Simulation summary

| Formula | Symmetry | Theory | Volume per atom [Å^3/atom] |
|---|---|---|---|
| Ca2RuH6 | Fm-3m | r2SCAN meta-GGA | 10.3 |